With harmonic transition-state theory on RPBE//rev-vdW-DF2, we obtain for the reaction Al(N(CH3)2)3* → Al(N(CH3)2)2* + N(CH3)2* on Al-terminated RuAl(100) precovered with 2.5 (Cp) per nm² (1.61 nm² cell) (remark: may be too fast, as any rise to the separated fragments isn't counted; the reactant is unbound in this method, so this means little) a base-10 logarithm of the forward reaction rate constant in s⁻¹ at 200 °C of 13.0, a base-10 logarithm of the forward reaction rate constant in s⁻¹ at 300 °C of 13.1 and a base-10 logarithm of the forward reaction rate constant in s⁻¹ at 400 °C of 13.1.

Calculations on the reaction Ru(hfac)2(CO)2* → Ru(hfac)(CO)2* + hfac* on Ru(0001) precovered with 23.9 B per nm² (1.59 nm² cell, hfac: hexafluoroacetylacetonate) with harmonic transition-state theory on r2SCAN+rVV10//rev-vdW-DF2 (remark: the same calculation in rev-vdW-DF2 missed its lab check on clean surfaces' barriers; the surface itself rearranges; the search may have missed a lower arrangement of the layer; only an estimate, as no saddle converged; may be too fast, as any rise to the separated fragments isn't counted) yield a base-10 logarithm of the forward reaction rate constant in s⁻¹ at 200 °C of 2.1, a base-10 logarithm of the forward reaction rate constant in s⁻¹ at 300 °C of 4.2, a base-10 logarithm of the forward reaction rate constant in s⁻¹ at 400 °C of 5.7 and a log10 γ at 300 °C, γ = reaction probability per gas-surface collision of -4.3.

With harmonic transition-state theory on RPBE//rev-vdW-DF2, we obtain for the reaction BH3* → BH2* + H* on Ir(111) precovered with 3.1 acac per nm² (1.61 nm² cell, acac: acetylacetonate) (remark: an adsorbed state may be short-lived; the layer has a lower arrangement that the search missed; the search may have missed a lower arrangement of the layer; no saddle was found on the path; further bonds break past the saddle) a base-10 logarithm of the forward reaction rate constant in s⁻¹ at 200 °C of 7.6, a base-10 logarithm of the forward reaction rate constant in s⁻¹ at 300 °C of 8.7 and a base-10 logarithm of the forward reaction rate constant in s⁻¹ at 400 °C of 9.5.

With harmonic transition-state theory on optB88-vdW//rev-vdW-DF2, we obtain for the reaction Co(iPr-amd)2* → Co(CH3CH(CH3)NC(CH2)NCH(CH3)CH3)(iPr-amd)* + H* on Si-terminated CoSi2(111) precovered with 2.0 N(CH3)2 per nm² (1.49 nm² cell, iPr-amd: N,N'-diisopropylacetamidinate) (remark: the same calculation in rev-vdW-DF2 missed its lab check on clean surfaces' barriers; may be too fast, as any rise to the separated fragments isn't counted) a base-10 logarithm of the forward reaction rate constant in s⁻¹ at 200 °C of 1.2, a base-10 logarithm of the forward reaction rate constant in s⁻¹ at 300 °C of 3.0, a base-10 logarithm of the forward reaction rate constant in s⁻¹ at 400 °C of 4.3 and a log10 of the probability of reaction per impinging gas molecule at 300 °C, provided the layer does not block it of -1.5.